Computed values

Crystal  Case  Method  Remark  O-N bond length [Å]  Highest harmonic wavenumber of the defect's atoms, with the host held [cm-1]  Bader charge of that O [e]  Bader charge of that N [e]
N occupying the oxygen site in a-In2O3  charge +1, as N bonded to an O, with O bonded to In at 2.18 Å, In at 2.57 Å, and N bonded to In at 2.10 Å, In at 2.19 Å, In at 2.24 Å  r2SCAN  a learned potential made the glass  1.478  820  -0.85  -0.85
N-doped amorphous In-Zn-O (one N_O, In:Zn = 1:2)  charge +1, as N bonded to an O, with O bonded to Zn at 2.05 Å, Zn at 2.05 Å, In at 2.16 Å, and N bonded to Zn at 1.95 Å, Zn at 2.00 Å, In at 2.26 Å  r2SCAN  a learned potential made the glass  1.548  705  -0.92  -0.86
substitutional N at the O site in a-InGaZnO with In:Ga:Zn = 2:1:2  charge +1, as N bonded to an O, with O bonded to Zn at 1.98 Å, In at 2.12 Å, and N bonded to Zn at 1.92 Å, Zn at 1.99 Å, In at 2.21 Å  r2SCAN  a learned potential made the glass  1.529  746  -0.88  -0.87
substitutional N at the O site in a-InGaZnO with In:Ga:Zn = 2:1:1  charge +1, as N bonded to an O, with O bonded to Ga at 1.83 Å, and N bonded to Zn at 1.88 Å, Ga at 1.91 Å, In at 2.23 Å  r2SCAN  a learned potential made the glass  1.474  894  -0.85  -0.89
N on O's site in amorphous In-Zn oxide (In:Zn = 2:1)  charge +1, as N bonded to an O, with O bonded to Zn at 1.99 Å, In at 2.26 Å, In at 2.27 Å, and N bonded to In at 2.13 Å, In at 2.22 Å, In at 2.29 Å  r2SCAN  a learned potential made the glass  1.486  832  -0.91  -0.83
N occupying the oxygen site in a-InGaZnO4  charge +1, as N bonded to an O, with O bonded to Ga at 1.92 Å, Zn at 2.08 Å, and N bonded to Ga at 1.88 Å, Zn at 1.89 Å, Zn at 1.99 Å  r2SCAN  a learned potential made the glass  1.555  776  -0.91  -0.92
N-doped amorphous In-Zn-O (one N_O, In:Zn = 1:1)  charge +1, as N bonded to an O, with O bonded to Zn at 1.95 Å, In at 2.14 Å, In at 2.54 Å, and N bonded to Zn at 1.99 Å, In at 2.15 Å, In at 2.25 Å  r2SCAN  a learned potential made the glass  1.516  794  -0.91  -0.84
substitutional N at the O site in a-InGaZnO with In:Ga:Zn = 10:1:1  charge +1, as N bonded to an O, with O bonded to In at 2.14 Å, In at 2.42 Å, In at 2.54 Å, In at 2.65 Å, and N bonded to In at 2.11 Å, In at 2.23 Å, In at 2.32 Å  r2SCAN  a learned potential made the glass  1.533  732  -0.90  -0.88